DFT-HSE06 run on Mg₃Y₂CuAu [#5], Amm2-ordered finished: theoretical band gap = 0.00 eV
HSE12s+SOC run on Lu₂ZnNi₂ [#71] finished: theoretical band gap = 0.00 eV
optB86b-vdW+SOC run on Ba₂PtCuSb₂ [#187] finished: theoretical band gap = 0.00 eV
r2SCAN0 run on Mg₆SnO₈ [#225], -1.5% (001) biaxial strain finished: theoretical band gap = 6.85 eV
RS-DDH run on C₁₀H₅ClSe₃ [#2] finished: theoretical band gap = 1.73 eV
GW (G0W0 from r2SCAN) run on RbKP₆ [#125] finished: theoretical band gap = 2.77 eV
DFT-HSE06 run on Mo3Pt5 [Pbam] finished: theoretical band gap = 0.00 eV
rSCAN run on NiAl₂ [#12], -1.5% (100) biaxial strain finished: theoretical band gap = 0.00 eV
evGW@r2SCAN run on Mg₃BN₃ [#123], +1.5% (100) biaxial strain finished: theoretical band gap = 2.05 eV
DFT-r2SCAN run on VCrFe₄Pt₁₈ [#139], -2.4% (001) biaxial strain (remark: not the ground state) finished: theoretical band gap = 0.00 eV
DFT-PBEsol run on InAl₃N₄ [#160] finished: theoretical band gap = 1.26 eV
DFT-r2SCAN run on TiVO₄ [#113] finished: theoretical band gap = 0.00 eV